We ran DFT (PBEsol) on Al2La in amorphous form (quenched from the melt) (remark: a learned potential made the glass) and found that its typical distance from La to the nearest La is 3.51 Å, its typical distance from La to the nearest Al is 3.09 Å and its typical distance from Al to the nearest Al is 2.63 Å.